Calculated properties

r2SCAN predicts that ScGa [Cmcm] has a density of 4.78 g/cm³, an energy above competing phases of -35 meV/atom, a cohesive energy of 4.11 eV/atom and a states at Fermi level of 0.66 per eV per atom.
r2SCAN gives Cu2InAlSe3S [P1] a density of 5.04 g/cm³, an energy above competing phases of 24 meV/atom and a cohesive energy of 3.73 eV/atom.
r2SCAN predicts that MnB4 (manganese tetraboride) [Pnnm] has a density of 4.53 g/cm³, an energy above competing phases of -34 meV/atom, a cohesive energy of 5.83 eV/atom and a states at Fermi level of 0.05 per eV per atom. Experiment gives MnB4 (monoclinic) a density of 4.45 g/cm³ (theoretical density).
r2SCAN predicts that Fe3Zn10 [Fmm2] has a density of 7.70 g/cm³, an energy above competing phases of 2 meV/atom, a cohesive energy of 2.22 eV/atom and a states at Fermi level of 0.32 per eV per atom.
r2SCAN+rVV10 predicts that ordered Mg0.2Zn0.8Te [P3m1] has a density of 5.27 g/cm³, an energy above competing phases of 17 meV/atom and a cohesive energy of 2.72 eV/atom.
r2SCAN+rVV10 gives NaCu2Te2 [P-3m1] a density of 5.84 g/cm³, an energy above competing phases of 9 meV/atom, a cohesive energy of 3.27 eV/atom and a states at Fermi level of 0.56 per eV per atom.
r2SCAN+rVV10 predicts that Na2Zr(OH)6 [R-3] has a density of 2.79 g/cm³, an energy above competing phases of 20 meV/atom and a cohesive energy of 4.40 eV/atom.
r2SCAN gives V6CoNi [Pm-3] a density of 7.11 g/cm³, an energy above competing phases of 3 meV/atom, a cohesive energy of 4.82 eV/atom and a states at Fermi level of 0.98 per eV per atom.
r2SCAN predicts that LaRu2Al10 [Cmcm] has a density of 4.72 g/cm³, an energy above competing phases of -36 meV/atom, a cohesive energy of 4.59 eV/atom and a states at Fermi level of 0.23 per eV per atom.
r2SCAN predicts that La6TcO12 [R-3] has a density of 6.15 g/cm³, an energy above competing phases of 6 meV/atom and a cohesive energy of 6.64 eV/atom.
r2SCAN predicts that Na2Sr3Pd [Cmmm] has a density of 2.73 g/cm³, an energy above competing phases of 17 meV/atom, a cohesive energy of 2.16 eV/atom and a states at Fermi level of 0.53 per eV per atom.
r2SCAN gives Pr2C2H [C2/m] a density of 5.84 g/cm³, an energy above competing phases of 12 meV/atom and a states at Fermi level of 0.40 per eV per atom.
r2SCAN predicts that Ti3SnC2 MAX phase [P63/mmc] has a density of 5.97 g/cm³, an energy above competing phases of -16 meV/atom, a cohesive energy of 6.30 eV/atom and a states at Fermi level of 0.33 per eV per atom. Experiment gives it a density of 5.95 g/cm³ (theoretical density from lattice parameters).
r2SCAN gives YMn6Sn4Ge2 [P6/mmm] a density of 7.41 g/cm³, an energy above competing phases of 11 meV/atom, a cohesive energy of 3.65 eV/atom and a states at Fermi level of 0.52 per eV per atom.
r2SCAN predicts that Cs2ReF7 [C2/c] has a density of 5.24 g/cm³, an energy above competing phases of 4 meV/atom and a cohesive energy of 4.23 eV/atom.
r2SCAN+rVV10 gives MgGa2SiN4 [I-42m] a density of 4.72 g/cm³, an energy above competing phases of 29 meV/atom and a cohesive energy of 5.02 eV/atom.